Computed values

PBEsol predicts that a (001)-oriented slab of Ti5WRu6 (about 13 Å thick ({110} on the underlying cubic axes)) has a computed band gap of 0.00 eV.